Simulation summary

According to transition-state theory on RPBE with r²SCAN+rVV10's prefactor, an individual tantalum atom adsorbed on the (110) surface of copper under an equibiaxial compressive strain of 3% (remark: not checked against measurements; the adatom is metastable, as it's lower once it enters or rearranges the surface; the adatom is partly embedded, or the surface buckles under it; the prefactor is assumed, and may be tenfold off) has a per-path rate constant for hopping in the lowest-barrier direction at 25 °C of 670000 s⁻¹, a per-path rate constant for hopping in the lowest-barrier direction at 100 °C of 1.6e+07 s⁻¹, a per-path rate constant for hopping in the lowest-barrier direction at 250 °C of 6.2e+08 s⁻¹ and a per-path rate constant for hopping in the lowest-barrier direction at 400 °C of 4.7e+09 s⁻¹.
According to r²SCAN-D4//ωB97X-D3(BJ), the reactant complex of the gas-phase addition Nb((CH3)3CN)(N(CH3)2)3 + BCl3 → Nb(BCl2NC(CH3)3)(N(CH3)2)3Cl (2S+1 = 1) (remark: not checked against measurements) has a relative enthalpy at 298 K (vs. separated reactants) of -169.3 kJ/mol.
At the LAK on r²SCAN geometries level, a Ga atom (bonded to 4 O; 3.00 Å from the defect) at an O vacancy (charge 0; the missing O was bonded to 1 In and 2 Ga; nearest metals In at 1.8 Å, Ga at 1.8 Å, Ga at 2.7 Å, Ga at 3.0 Å and In at 3.6 Å) in non-crystalline In-Ga oxide of metal composition In:Ga = 2:1 (remark: such values missed their lab check; a learned potential made the glass; the structure isn't a minimum in HSE06; it may ionize in a larger cell) shows a ⁷¹Ga QCC (C_Q) of 24.8 MHz.
At the r²SCAN+rVV10 level, tetragonal P42/nmc HfO2 with Y and V substituting 9.38% and 9.38% of the cations, respectively (zero external stress, random alloy modelled by one Hf26Y3V3O64 SQS) shows a V per cation of 33.39 Å³.
According to ωB97M-V/SMD//B3LYP-D4 with 12 explicit outer waters, ligand substitution in water (C5H7NO4²⁻ + [Ce(H2O)8]³⁺ ⇌ [Ce(C5H7NO4)(H2O)5]⁺ + 3 H2O) (ligand, in any protonation state: L-glutamate) (remark: this method missed its lab check; the method's mean absolute error on like measurements is 2.5 log units) has a binding constant expressed as log10 K at 25 °C of 8.3 and a standard reaction Gibbs energy at 25 °C of -47.2 kJ/mol.
At the HSE06 + Boltzmann transport with a constant relaxation time level, tetragonal CaCd2Cu9 (P4/mbm, tetragonal) (r2SCAN-relaxed structure) (remark: the same calculation in r2SCAN missed its lab check on Hall coefficients for a constant mean free path) shows an ordinary RH (B ∥ a, B → 0, 295 K) of -1.44 ×10⁻¹⁰ m³/C, a 295 K low-field ordinary Hall coefficient (B along c, electrons negative, holes positive) of -1.99 ×10⁻¹⁰ m³/C and an ordinary Hall effect (OHE) coefficient averaged over orientations at 295 K (weak field, negative for electrons) of -1.62 ×10⁻¹⁰ m³/C.
At the DFT (PBEsol) level, Cd-doped BaTiO3 perovskite (1 Cd replacing Ba per 8 f.u.) (stress-free, space group Amm2) (remark: not checked against measurements; functionals give different space groups) shows an ω_min of the optical phonons at Γ (40-atom cell, nonanalytic term excluded) of 30 cm^-1 and a highest zone-centre optical phonon frequency in the 40-atom cell without LO-TO splitting of 779 cm^-1.
At the r²SCAN+rVV10//rev-vdW-DF2 level, the reaction CH3OH* → CH3O* + H* on Ir(111) precovered with 1.9 (MeCp) per nm² (1.61 nm² cell) (remark: the same calculation in rev-vdW-DF2 missed its lab check on clean surfaces' barriers; any barrier to entering the layer is left out) shows an energy of the activated complex relative to the reactant in the gas phase of -0.05 eV.
At the r²SCAN+rVV10//rev-vdW-DF2 level, the bond scission of adsorbed CFO that gives CF* and O* on rhodium (100) (remark: not checked against measurements) shows a ΔEr (each adsorbed species calculated separately) of -0.13 eV.
At the rev-vdW-DF2 level, the Pt(111) surface with a 2,4-pentanedionate adlayer (1.29 nm² cell, acac: acetylacetonate) (remark: not checked against measurements; at best metastable in rev-vdW-DF2) shows a Ē_f per adsorbate (θ = 6.2 nm⁻², zero of energy: CH4(g), H2O(g), H2(g)) of 5.97 eV.
According to HSE06-D3(BJ)//r²SCAN+rVV10, the reaction O-Zr(NMe2)3* + H2O → O-Zr(NMe2)2(OH)* + HNMe2 (co-reactant's ligand exchange; following O-H* + Zr(NMe2)4 → O-Zr(NMe2)3* + HNMe2; the grafted Zr is bonded to one O and two OH of the surface) on (0001) surface of α-Al2O3, hydroxylated with 15.3 bridging OH per nm² (in-plane supercell area of 1.37 nm²) has a computed band gap of the thin slab before the reaction step (surface states included) of 4.15 eV, a vacuum-referenced highest occupied level of the unreacted slab of -5.13 eV, an E_LUMO of the slab vs. vacuum (before the step) of -0.98 eV, a computed thin-slab Eg including surface states after reaction and desorption of any gaseous byproduct of 4.42 eV, a slab HOMO energy vs. vacuum after reaction (any gas-phase product removed) of -5.47 eV and a vacuum-referenced LUMO level of the slab after the step and desorption of any gaseous product of -1.05 eV.
At the LAK on r²SCAN geometries level, crystalline InP (F-43m) containing 6.25 Al_In impurities per hundred In sites (1.2×10²¹ cm⁻³) (periodic doping, neutral charge state, lattice vectors held at pristine r2SCAN+rVV10 values, SOC off) (remark: not checked against measurements) shows a zone-folding-corrected conduction-band group velocity relative to the undoped band's, at the Fermi level that one electron per dopant would give of 0.98, a spectral weight of the unfolded conduction band at the level corresponding to one electron per dopant of 96 %, an Al-projected weight of the conduction band at the EF expected for one electron per dopant of 1.8 % and a contribution of the replaced host atom to the conduction band before doping, at the Fermi level for one electron per dopant of 3.6 %.
According to r²SCAN-D4//ωB97X-D3(BJ), the gas-phase ligand-exchange reaction MoF6 + GeH4 → MoHF5 + GeH3F (remark: not checked against measurements) has an enthalpy of reaction at 298 K of 87.5 kJ/mol.
At the DFT (PBEsol) level, polar orthorhombic (Pca21) Hf0.75Zr0.25O2 with Ge on 6.25% of the cation sites (fully relaxed, one Hf23Zr7Ge2O64 SQS, uniform switching through the tetragonal P4_2/nmc structure) (remark: not checked against measurements) shows a polarization switching barrier of 37.5 meV per formula unit, a total energy change on polarization reversal with the dopant configuration frozen of 7.4 meV per formula unit and a Psp (half the switching charge along c) of 46.1 μC/cm2.
At the HSE06 hybrid DFT level, an Y_Ge center in quartz-type germania (μ_tot(q = +1) = 2 μB, μ_tot(q = 0) = 1 μB) (remark: it has rearranged away from the named sites; the same atoms are lower as another defect; the spin is unsure; such values missed their lab check) shows an E(q = +1, Req of q = 0) − E(q = +1, Req of q = +1) of 1.03 eV and an E(q = 0, Req of q = +1) − E(q = 0, Req of q = 0) of 1.81 eV.
At the r²SCAN+rVV10 level, a threefold-coordinated C atom (Si_3≡C•) near the interface of SiO2 on polar 4H-SiC faces (0.8 Å into the 4H-SiC from interface 2, the C face, (000-1), of 4H-SiC against SiO2, total charge 0, reaction: C-H + H2O → C-OH + H2) (remark: one path at one site in one model; not checked against measurements) shows a reaction energy ΔEr (EFS − EIS) of 2.28 eV.
According to LAK on r²SCAN geometries, a Zn atom (bonded to 5 O; to 4 O without the defect; 2.58 Å from the defect) at interstitial H (charge -1; as a hydroxyl; nearest metals In at 2.4 Å, In at 2.5 Å, Zn at 2.6 Å, Zn at 2.8 Å and In at 3.0 Å) in amorphous In-Zn oxide (In:Zn = 1:3) (remark: such values missed their lab check; a learned potential made the glass; it may ionize in a larger cell; metals trap two of the electrons, and in HSE06 such forms are almost never as stable as charge +1) has a ⁶⁷Zn quadrupole coupling C_Q (eQV_zz/h) of -22.6 MHz.
According to ωB97M-V/SMD//B3LYP-D4 with 12 explicit outer waters and a learned potential's vibrations, the aqueous conversion of [Au(C2H6NO)(H2O)2]²⁺ (square planar, singlet, ligand bound by 1 alcohol O and 1 amine N) to [Au(C2H7NO)(OH)(H2O)2]²⁺ (square planar, singlet, ligand bound by 1 amine N, protonated at alcohol O) (balanced by liquid water; ligand, in any protonation state: ethanolamine) (remark: not checked against measurements; unsure by about 10 kJ/mol) has a ΔG⦵ at 25 °C of 12.0 kJ/mol.
According to r2SCAN meta-GGA, the Mo-decorated coherent Ir(111)/Ru(0001) interface (1 solute per 0.77 nm², 1:1 surface unit cell match, twist angle 0°, Ru strain 0.5% and 0.5%) (remark: not checked against measurements; an idealized interface, with no sites tried inside the Ru) has an energy change on moving the solute from a substitutional site in bulk Ir to the most stable segregation site of 0.18 eV.
At the DFT (PBEsol) level, diffusion of the interstitial H along the Σ3 (111)[1-10] symmetric tilt grain boundary in rock-salt TiN (remark: not checked against measurements) shows an E_seg relative to the same defect in bulk TiN (negative = bound) of -1.27 eV.
At the ωB97M-V/C-PCM//B3LYP-D4 level, OH⁻-mediated Si–N bond breaking in the SiF3-N(SiH3)2 cluster model of silicon nitride in water (1 M etchant, 2 more waters treated explicitly, associative channel) (remark: this method missed its lab check; no saddle was found, so a constrained structure stands in for it; in ωB97M-V/SMD it lies below a neighboring minimum, so is no barrier from that side) shows a ΔG_TS1 referenced to the separate reactants (Si–O bond making and H transfer, T = 25 °C) of 36.9 kJ/mol.
According to r2SCAN meta-GGA, W substituting for Al at the coincidence interface of Al3Sc(111) with N-terminated TiN(111) (one solute atom per 0.87 nm², matched at 1:4 surface cells, rotated by 0°, TiN strained by -3.4% and -3.4%) (remark: this method missed its lab check; an idealized interface, with no sites tried inside the TiN; a lower, rearranged form isn't counted; the conductor would break within itself first) has a Δ(2γ_int) per solute atom in the Rice-Wang model, solute on the Al3Sc fracture surface (negative = embrittling) of 0.24 eV and a solute-induced change in the work of separation per unit area, with the solute left on the Al3Sc fracture surface of 0.04 J/m².
At the LAK on r²SCAN geometries level, an O vacancy with one H 2.6 Å away (charge 0; as H on metal; the missing O was bonded to 2 In and 1 Ga; the metals nearest to the vacant site are Ga at 1.9 Å, In at 2.3 Å, In at 2.3 Å, Ga at 3.0 Å and In at 3.4 Å) in amorphous In-Ga oxide (In:Ga = 3:1) (remark: not checked against measurements; a learned potential made the glass; this form is never the stable one in HSE06) shows a standard deviation σ of the entire In, Ga and H hyperfine pattern in ESR of 95.1 mT, a residual In, Ga and H hyperfine-induced ESR width without the dominant nucleus (SD of the full spectrum about its centre) of 22.5 mT and a spin participation ratio (as a fraction of a cell of about 180 atoms) of 0.031.
According to HSE06 (relaxed in HSE06), interstitial H in amorphous In-Sn-Zn oxide (In:Sn:Zn = 1:1:1) (mean over sites) (remark: a learned potential made the glass; not checked against measurements) has a lowest barrier for a single proton hop to another O in the +1 charge state of 0.70 eV.